O-site vacancy near the SiO$_2$ (nitrided)/SiC (4H, polar faces) interface, 5.6 Å into the amorphous SiO2 from interface 1, the Si face, (0001), of 4H-SiC against nitrided SiO2, total charge 0, reaction: Si-Si + HF → Si-F + H-Si / r2SCAN + harmonic transition-state theory (remark: one path at one site in one model; may include a change elsewhere in the stack; more than one step, with one saddle converged; only H's modes are counted; no tunnelling; not checked against measurements) / factor by which the forward reaction is faster with hydrogen than with deuterium at 125 °C: 4.1 / factor by which the forward reaction is faster with hydrogen than with deuterium at 400 °C: 2.5 / k$_r$,H/k$_r$,D at 125 °C: 2.6 / k$_r$,H/k$_r$,D at 400 °C: 1.9
free sheet of graphene, one impact of a neutral 25 eV F atom, incident along the normal, aimed at a point 0.1 Å from the highest C atom, on a line that passes 0.10 Å from C at the top and 1.36 Å from C at the top, slab at 0 K, depths below the host's highest atom, negative above it / r2SCAN molecular dynamics (remark: one trajectory, not a mean) / projectile depth after 0.6 fs: -2.96 Å / projectile depth after 4.4 fs: -2.33 Å / projectile depth after 8.2 fs: -1.70 Å / projectile depth after 12.7 fs: -1.02 Å / projectile depth after 13.9 fs: -0.90 Å / projectile depth after 34.8 fs: -1.20 Å
β-Si3N4 (space group P63/m), Ge on Si's site next to O on N's site, in its lowest form at each charge / r2SCAN (remark: not checked against measurements) / minimum principal component of the elastic dipole tensor, charge state -1, Fermi level at the valence band maximum (positive for expansion): 0.8 eV / second-largest principal value of the elastic dipole tensor P$_{ij}$ at q = -1 with the Fermi level at the valence band edge (positive sign for expansion): 2.1 eV / maximum eigenvalue of the elastic dipole tensor P$_{ij}$ for q = -1 and E$_F$ = E$_{VBM}$ (positive = expansive): 16.6 eV
Ti2N (space group P42/mnm), anti-rutile-type structure, in tension along [001], other stresses relaxed / r2SCAN / transverse strain along [100] at 15% tensile strain: -3.0 % / transverse strain along [100] at 17.5% tensile strain: -3.5 % / transverse strain along [100] at 20% tensile strain: -3.9 % / transverse strain along [100] at 22.5% tensile strain: -4.4 % / transverse strain along [100] at 25% tensile strain: -4.8 % / transverse strain along [100] at 27.5% tensile strain: -5.3 %